Simulation summary

| Compound | Case | Functional | Remark | Result |
|---|---|---|---|---|
| bare monoclinic ZrO2(-111) | surface Zr atom (bonded to 6 O, and to O of the adsorbate; 1.4 Å below the adsorbate-free surface's top heavy atom; one of 3 alike) beside intact adsorbed W(CO)6, coverage 0.75 per nm² | r2SCAN ΔSCF on r2SCAN+rVV10 geometries | its lab check passed, but had no case like this; less sure, as electrons probably drifted into a level that the hole pulls down; less sure for a transition metal in a compound | Zr 3d5/2 relative binding energy (substrate line set to zero) 0.01 eV; final-state contribution to the Zr 3d5/2 core-level shift relative to the substrate peak -0.02 eV |
| NiSi(010) (clean surface, Pnma indexing, b = shortest axis) | Zr atom (bonded to 4 N, and to Ni and Si of the surface) of intact adsorbed Zr(NEtMe)4, θ = 0.44 nm⁻² | RPBE ΔSCF on r2SCAN+rVV10 geometries | not checked against measurements; the thin slab distorts; the surface is metastable, as it has a lower form; partly dissociated, with a bond stretched by over 18%; less sure for a transition metal in a compound | core-level Zr 3d5/2 binding-energy shift (relative to Zr bonded to 4 N in gaseous Zr(NEtMe)4, after adding the adsorbate-free surface's work function) 0.09 eV |
| hydroxylated (010) surface of β-Ga2O3 with OH densities of 5.8 nm⁻² (terminal) and 5.8 nm⁻² (bridging) | Zr atom (in Cl3Zr; bonded to 3 Cl, and to 3 O of the surface) of the adsorbed product of the step O-H* + ZrCl4 → O-ZrCl3* + HCl, θ = 0.73 nm⁻² | PBEsol ΔSCF on r2SCAN+rVV10 geometries | not checked against measurements; the product may have lower forms; less sure for a transition metal in a compound | Zr 3d5/2 core-level shift with respect to Zr bound to 4 Cl atoms in gaseous ZrCl4 -1.98 eV |
| F–Si(100)(2×1) with one Si–F bond per dimer atom | Zr atom (in C8H24N4Zr; bonded to 4 N, and to 2 F of the surface) of reacted Zr(NMe2)4 (split into C4H12F2N2Zr (with F2 from the slab, with no bond to the surface) and 2 × C2H6N (on Si)), θ = 0.85 nm⁻² | HSE06 ΔSCF on r2SCAN+rVV10 geometries | not checked against measurements; other products may be lower; less sure for a transition metal in a compound | ΔEB(Zr 3d5/2) vs. Zr bonded to 4 N in the free Zr(NMe2)4 molecule 1.53 eV |